the reaction 2 NiCp2(g) + 2 SiHCl3(g) + 2 H2(g) → Ni2Si(s) + SiCl4(g) + 4 CpH(g) + 2 HCl(g)
functional: RPBE//rev-vdW-DF2
remark: this method missed its lab check, putting depositions too far uphill
electronic reaction energy ΔEr: -1.93 eV
Gibbs free energy of reaction at 200 °C and 1 bar partial pressure of each gas: -2.45 eV
Gibbs free energy of reaction at 300 °C and 1 bar partial pressure of each gas: -2.60 eV
Gibbs free energy of reaction at 400 °C and 1 bar partial pressure of each gas: -2.75 eV

β-Si3N4, Y-on-Si substitution, total magnetic moment 2 μB for q = +1 and 1 μB for q = 0
functional: hybrid DFT (HSE06)
remark: it has rearranged away from the named sites
(0/+1) defect level above the top of the valence band: 0.34 eV
(0/+1) defect level below the bottom of the conduction band: 5.43 eV

clean Si(100)-p(2×2) with buckled dimers, surface Si atom (bonded to H and 3 Si, and to Al of the adsorbate; 0.4 Å below the adsorbate-free surface's top heavy atom) beside intact adsorbed AlHMe2, adsorbed at a surface density of 0.85 × 10¹⁴ per cm²
functional: r²SCAN+rVV10
remark: at best metastable, as a reacted form is lower
r(Si-H): 1.61 angstrom
shortest Si–Si bond length: 2.37 angstrom
max. Si-Si bond distance: 2.47 angstrom
Si–Al bond length to the adsorbate: 2.65 angstrom

pristine TiN(100), reaction Mo(PhEt)2 → Mo(PhEt)* + PhEt* (Mo(PhEt)2 = bis(ethylbenzene)molybdenum) at a full inhibitor layer of acetic acid (bound by AcOH → C2H3O2* + ½ H2; 5.6 per nm²), at a gas pressure of 10 Pa, in a 1.78 nm² simulation cell
functional: transition-state theory on r²SCAN+rVV10
remark: not checked against measurements; from a constrained structure, not a true saddle; its electronic state is in doubt; with estimated vibrations
log10 of the prefactor of the reaction from the adsorbed state in s⁻¹ at 250 °C: 12.8
log10 of the surface reaction rate constant relative to the adsorbed state, k in s⁻¹, T = 250 °C: -53.3

OH-terminated amorphous SiO2 (4.1 OH nm⁻²), reaction O-H* + HfCl4 → O-HfCl3* + HCl at a full inhibitor layer of pivalic acid (bound by tBuCOOH + OH* → C5H9O2* + H2O; 2.8 per nm²), less one molecule per cell,, at a gas pressure of 10 Pa, in a 1.45 nm² simulation cell
functional: transition-state theory on ωB97M-V//r²SCAN+rVV10
remark: not checked against measurements; one patch of a glass that a learned potential made; the slab has a lower form; with estimated vibrations
kB T² d ln k/dT for the reaction from the adsorbed state at 250 °C: 0.58 eV
log10 of the surface reaction rate constant relative to the adsorbed state, k in s⁻¹, T = 250 °C: 7.5
log10(k_rev/s⁻¹) at 250 °C: 9.1
kB T² d ln k_des/dT for the gaseous product at 250 °C: 0.36 eV
log10 of the desorption rate constant of the gaseous product in s⁻¹ at 250 °C: 12.2
log10 of the reactive uptake coefficient at 250 °C: 0.0

the reaction H2* → 2 H* on Co/Si-terminated CoSi2(110)
functional: r²SCAN+rVV10//rev-vdW-DF2
remark: not checked against measurements
energy change of the surface reaction, each species adsorbed on its own: -0.29 eV

Mg-Ti co-doped wurtzite AlN with 8.33% Mg and 8.33% Ti on the cation sites, (0001) film, equibiaxial strain -3%, one SQS realization (Al40Mg4Ti4N48), lowest unconstrained path found for polarization switching in 48 f.u.
functional: DFT (r2SCAN)
remark: not checked against measurements
ferroelectric switching barrier: 86.1 meV per formula unit

reaction RuHF3⁺(g) → RuHF2⁺(g) + F(g)
functional: ωB97M-V//ωB97X-D3(BJ)
remark: not checked against measurements
energy change on dissociation at 0 K: 3.14 eV

amorphous Al2O3 film on amorphous InGaZnO4, Zn atom (bonded to 5 O at 2.03 to 2.30 Å; 7.1 Å into the amorphous InGaZnO4 from the interface) in a stack
functional: HSE06 ΔSCF
remark: atoms' shifts narrowly missed their lab check; one small model of the interface
Zn 2p chemical shift from the average binding energy in the bulk-like region of the amorphous InGaZnO4: 0.34 eV

Mo(CH3C(CH2)(CH3)N)((CH3)3CN)* → Mo((CH3)3CN)* + CH3C(CH2)(CH3)N* on the Mo(321) surface
functional: optB88-vdW//rev-vdW-DF2
remark: the same calculation in rev-vdW-DF2 missed its lab check
activation energy (Ea) relative to the adsorbed reactant state: 1.48 eV

W (Im-3m), (001) top surface, current along [100], single crystal with fully diffuse surfaces
functional: r²SCAN + a Boltzmann size-effect model
thin-film resistivity at 295 K and 5 nm thickness: 15.5 μΩ cm
thin-film resistivity at 295 K and 10 nm thickness: 10.7 μΩ cm
thin-film resistivity at 295 K and 20 nm thickness: 7.85 μΩ cm

4H-SiC (P6_3mc), Si self-interstitial, 4H polytype, charge +2, atom: C with 5 Si at 1.86 to 2.05 Å, 1.9 Å from the defect
functional: PBEsol ΔSCF on r²SCAN geometries
remark: such values missed their lab check
C 1s BE shift referenced to the same crystallographic site in the pristine host: 1.89 eV
C 1s core-level binding energy shift relative to the average over C sites in the perfect crystal: 1.87 eV

additional O atom in a-Ta2N, not ZPE-corrected, lowest-energy site of one cell, surrounding Ta atoms at 2.07, 2.13, 2.27 and 2.30 Å
functional: RPBE on rescaled r²SCAN geometries
remark: not checked against measurements; the glass itself settled at a site, which makes this unsure; a most stable site has a host atom moved to another place, and a lower one may have been missed; a learned potential made the glass
E_sol (most stable site, per atom, vs. triplet O2 gas): -3.67 eV

slab model of the tetragonal Hf0.5Zr0.5O2 (101) surface (P42/nmc, free-standing, 6 cation layers), Miller indices referred to a 3.6 × 3.6 × 5.2 Å cell, alternating Hf and Zr planes, clean surface
functional: r²SCAN+rVV10
remark: not checked against measurements
tensile (+) or compressive (−) surface stress along the cell's 7.16 Å axis: 5.71 N/m
τ⊥ (surface stress normal to the 7.16 Å cell edge, tension positive): 4.86 N/m
magnitude of the surface stress fxy (x along the 7.16 Å cell edge): 0.04 N/m

adsorbed HCO on Rh(111) with preadsorbed Cl at 6.0 atoms/nm², lateral cell area: 1.01 nm²
functional: RPBE//rev-vdW-DF2
remark: the same calculation in rev-vdW-DF2 missed its lab check on clean surfaces
E_form (ref. CH4(g), H2O(g), H2(g)): 2.29 eV

gas-phase dissociation PH2(NMe2) → PH2 + NMe2
functional: PBE0-D3(BJ)//ωB97X-D3(BJ)
remark: not checked against measurements
D_0: 2.67 eV

gaseous WOBr2, name: dibromooxotungsten
functional: B2GP-PLYP-D3(BJ)//ωB97X-D3(BJ)
remark: the singlet is spin-contaminated, so the true gap may differ much; a ground state's spin is unsure
ΔE(triplet → singlet) excluding zero-point energy: 0.09 eV

wurtzite AlN with Sr on 8.33% of the cation sites and Hf on 8.33% of the cation sites, stress-free, one quasi-random Al40Sr4Hf4N48 cell
functional: hybrid DFT (HSE06)
remark: the same calculation in r2SCAN+rVV10 missed its lab check
k_t²: 7.0 %

(Sc, Nb)-codoped t-ZrO2 (P42/nmc) with dopants on 12.5% and 12.5% of cation sites, respectively, σ = 0, single SQS configuration, Zr24Sc4Nb4O64
functional: DFT (r2SCAN)
remark: not checked against measurements
average high-frequency dielectric constant ε∞: 5.14

the reaction CH2NC* → CHNC* + H* on Si-terminated IrSi(011) (axes b < a < c)
functional: optB88-vdW//rev-vdW-DF2
remark: the same calculation in rev-vdW-DF2 missed its lab check
activation energy (Ea) relative to the adsorbed reactant state: 1.15 eV

the reaction cyclo[CCCH2CH2CHCHCHCH2]* → cyclo[CCCH2CHCHCHCHCH2]* + H* on Al/Ir-terminated IrAl(110)
functional: r²SCAN+rVV10//rev-vdW-DF2
remark: not checked against measurements
energy change of the surface reaction, each species adsorbed on its own: -0.68 eV

single Co adatom on Al(1 ML, pseudomorphic)/Ru(0001)
functional: r²SCAN+rVV10
remark: functionals disagree on its spin; the added element's arrangement is assumed
nearest Al neighbor distance at the minimum-energy binding site: 2.34 angstrom
vertical adatom height in the most favourable adsorption site, referenced to the clean surface's outermost atom: 1.68 angstrom
magnitude of the adatom's Hirshfeld magnetic moment (spin only) at the lowest-energy site: 1.60 Bohr magnetons

B4C (Cm), P-on-C substitution, 2a site, 6-fold coordinated by B, average neighbour distance 1.74 Å, at the chemical potentials giving the lowest formation energy, μ_P = -1.33 eV and μ_C = 0 eV referenced to the elements
functional: r²SCAN with HSE06 band edges
remark: an unsure finite-size correction; not checked against measurements
energy of formation for net charge -3 with the electron chemical potential at the VBM: 14.75 eV

pristine RuAl(110), O atom (in C5MoO5; bonded to C and Mo) of reacted Mo(CO)6 (split into C5MoO5 (on Al and Ru) and CO (on Al and Ru)), adsorbed at a surface density of 1.00 × 10¹⁴ per cm²
functional: RPBE ΔSCF on r²SCAN+rVV10 geometries
remark: its lab check passed, but had no case like this; other products may be lower
O 1s XPS peak position on a Fermi-referenced binding-energy scale calibrated with one measured line: 531.01 eV

GaN(10-10), with one OH on each top Ga and one H on each top N, band of the torsion of OH bonded to Ga (mixed with the skeletal bend at NH bonded to three Ga; 6 modes per cell), 1.0 nm² cell
functional: DFT (PBEsol)
remark: not checked against measurements; less sure, as it couples to atoms that were held
infrared intensity I⊥ (per cell, field perpendicular to the surface plane): 56 km/mol

Cu(111) (clean surface), reaction RuO4 → RuO3* + O* at a full inhibitor layer of hexafluoroacetylacetone (enol) (bound by Hhfac → C5HO2F6* + ½ H2; 2.7 per nm²), slab cell with a surface area of 1.48 nm²
functional: r²SCAN+rVV10
remark: not checked against measurements; the inhibitors move aside, over an unknown barrier
final-state energy with products adsorbed, relative to reactants at infinite separation: -2.98 eV

transition state of the gas-phase oxidative addition Ir(acac)(CO)2 + N2H4 → Ir(acac)(NH2)2(CO)2, singlet path; acac: acetylacetonate
functional: ωB97X-D3(BJ)
remark: spin-contaminated
scissile N–N bond length: 2.06 angstrom
breaking-bond N-N bond order (Mayer): 0.55
Ir-N distance (shorter forming bond): 1.99 Å
Ir-N Mayer bond order (shorter forming bond): 0.82
Ir-N distance (longer forming bond): 2.22 Å
Ir-N Mayer bond order (longer forming bond): 0.51

low-density amorphous InGaZnO4 (5.53 g/cm³), O atom (bonded to 1 In, 1 Ga and 1 Zn at 1.85 to 2.06 Å), non-defective cell, melt-quench realization 4
functional: LAK on r²SCAN geometries
remark: such values missed their lab check; a learned potential made the glass
¹⁷O quadrupolar coupling constant C_Q: 4.46 MHz

amorphous In-Ga oxide (In:Ga = 1:5), O atom (bonded to 1 In and 2 Ga; 2.37 Å from the defect) at an O vacancy holding two H (charge 0; as two H on metals; the missing O was bonded to 3 Ga; nearest metals Ga at 2.0 Å, Ga at 2.0 Å, Ga at 2.5 Å, Ga at 3.2 Å and Ga at 3.6 Å)
functional: DFT (r2SCAN)
remark: not checked against measurements; a learned potential made the glass; with the core hole its sign may differ
ΔEB(O 1s, initial state) with respect to the pristine-film O average: -0.51 eV
initial-state contribution to the O 1s binding energy shift, referenced to the same atom with no defect present: -0.19 eV

otherwise clean Ge(001)-2×1, reaction SiH2Cl* → SiHCl* + H* (decomposition of an adsorbed fragment; the group's H moves to a surface Ge atom that is bonded to its site, and its Si atom bonds to a surface Ge atom that is bonded to its site) at neighbouring atoms of two dimers in one row (Ge-SiH2Cl and Ge-Cl), 2.56 nm² cell
functional: rev-vdW-DF2//r²SCAN+rVV10
remark: r2SCAN+rVV10 missed its lab check on barriers; a state with two lone dangling bonds may have a lower, spin-polarized form
Ea (relative to the path's starting point): 0.76 eV
reverse activation barrier Ea(rev): 0.25 eV

Si32P4O74 supercell representing PSG with Si/P = 8, one CO molecule, most stable location in one simulation box, center-to-nearest-atom distance in undisturbed glass: 3.23 Å, shortest contact: C···O 3.14 Å
functional: r²SCAN on r²SCAN+rVV10 geometries
remark: not checked against measurements; the glass is a bond-switching model
ΔE_sol (free gas → dissolved state, negative if exothermic): -0.12 eV

gaseous TaF4(SMe), name: tetrafluoro(methanethiolato)tantalum
functional: ωB97X-D3(BJ)
Hirshfeld charge q(Ta): 0.88 e
algebraically smallest Hirshfeld charge of an individual fluorine atom: -0.22 e
Hirshfeld charge of the most positive fluorine atom: -0.21 e
Hirshfeld charge on the methanethiolato ligand: -0.03 e